Simulation summary

Task: estimate the r2SCAN+rVV10 result for Sn3Te2S [P-3m1, No. 164].
Answer: bulk modulus B0 50 GPa

Q: What does DFT (r2SCAN) give for a (010)-oriented surface of perovskite calcium hafnium oxide?
A: The surface formation energy is 1.38 J m⁻².

Q: What does DFT (r2SCAN) give for orthorhombic lanthanum scandium oxide [Pnma, No. 62]?
A: The heat of formation is -3.83 eV per atom.

Q: What does DFT (r2SCAN) give for Ru4Ir5 [I4/mmm, No. 139]?
A: The total magnetic moment per atom is 0.00 μB per atom.

Q: What does DFT (r2SCAN) give for BaPd2In [Pnma, No. 62]?
A: The ρ is 7.85 g/cc, the energy relative to competing phases is 43 meV per atom, the atomisation energy per atom is 3.81 eV per atom and the DOS(EF) is 0.44 per eV per atom.

Q: What does r2SCAN+rVV10 give for PaV3O6 [R3, No. 146]?
A: The shear modulus is 67 GPa and the Young's modulus (Y) is 178 GPa.

Task: estimate the r2SCAN+U result for monoclinic Gd2MoO6.
Answer: heat of formation -3.12 eV per atom

Task: estimate the DFT (r2SCAN) result for BaCaZn2Ge2 [P-3m1, No. 164] (spin-restricted).
Answer: bulk modulus B0 50 GPa

Q: What does vdW-DF3-opt2 give for SiAsS [P-1, No. 2]?
A: The heat of formation is -0.31 eV per atom.

Q: What does r2SCAN+rVV10 give for a (011)-oriented surface of HfSbTe [Immm, No. 71]?
A: The WF is 4.82 eV.

Q: What does DFT (r2SCAN) give for ScFe4Ge2 [P42/mnm, No. 136]?
A: The average volume per atom is 14.2 Å3/atom.

Q: What does r2SCANh give for Lu2MnSe4 spinel?
A: The r²SCANh bandgap Eg is 2.26 eV and the difference between the direct and fundamental band gaps (r2SCANh) is 0.00 eV.

Task: estimate the DFT (r2SCAN) result for the (10-14) surface of TaNbC2 [R-3m].
Answer: WF 3.62 eV

Q: What does DFT (r2SCAN) give for chalcopyrite BeSnAs2 [I-42d]?
A: The calculated energy band gap is 0.98 eV.

Task: estimate the HSE06 fit to orders result for K2Cu(CO3)2 [Fdd2, No. 43] (transition: Curie).
Answer: MFA Curie temperature from a fit to magnetic orderings calculated with HSE06 7 K, Weiss temperature θ from exchange constants fitted to HSE06 spin-configuration energies 7 K, magnon bandwidth W from a fit to HSE06 energies of magnetic configurations 8 meV and spin-wave stiffness D from HSE06 energy mapping 13 meV Å²

Q: What does hybrid DFT (HSE06) give for AlAsO3 (aluminium arsenite) [Pnma, No. 62]?
A: The Young's modulus calculated with HSE06 is 269 GPa, the shear modulus is 110 GPa, the bulk modulus B is 166 GPa, the smallest directional shear modulus is 85.5 GPa and the linear-to-volume compressibility ratio β_min/βV is 30.9 %.

Task: estimate the r2SCAN+rVV10 result for the (111) surface of NaBaBS3 [C2/m].
Answer: surface formation energy 0.52 J m⁻²

Task: estimate the DFT (r2SCAN) result for BaCu3O4 [Cmmm, No. 65].
Answer: bulk modulus B0 88 GPa

Q: What does r2SCAN+rVV10 give for NaGeSbO5 [C2/c, No. 15]?
A: The shear modulus is 50 GPa and the Young's modulus (Y) is 131 GPa.

Q: What does the RPA on formation and cohesion (on r2SCAN's orbitals) give for rock salt magnesium monosulfide [Fm-3m, No. 225]?
A: The cohesive energy E_coh from ACFDT-RPA is 3.81 eV per atom and the energy of formation from the elements within the RPA is -1.76 eV per atom.
As measured, it has a cohesive energy of 185 kcal/mol (six-coordinate structure) and a formation enthalpy of -346 kJ/mol (298.15 K).

Q: What does r2SCAN+rVV10 give for ZnSnAsP [Cc, No. 9]?
A: The ρ is 5.10 g/cc, the energy relative to competing phases is 2 meV per atom and the atomisation energy per atom is 3.19 eV per atom.

Task: estimate the hybrid DFT (HSE06) result for LiCaSb [F-43m].
Answer: calculated smallest direct band-gap energy Eg,dir 2.68 eV

Task: estimate the DFT (r2SCAN) result for CsCl-type CoGa.
Answer: shear modulus 92.7 GPa and Young's modulus (Y) 238 GPa

Task: estimate the DFT (r2SCAN) result for Na2AgAs [Cmcm, No. 63].
Answer: ρ 4.21 g/cc, energy relative to competing phases -57 meV per atom and atomisation energy per atom 2.45 eV per atom